An O atom (bonded to 1 In and 2 Ga; 2.66 Å from the defect) at an O vacancy (charge +2; the missing O was bonded to 2 Ga and 2 Zn; nearest metals Zn at 2.1 Å, Ga at 2.3 Å, Ga at 2.4 Å, Zn at 2.4 Å and Ga at 2.9 Å) in InGaZnO4 in a low-density amorphous state at 5.53 g/cm³ was studied in r2SCAN (remark: such values missed their lab check; a learned potential made the glass), where its C_Q(¹⁷O) equals 4.92 MHz and its asymmetry parameter of the nuclear quadrupole interaction equals 0.82.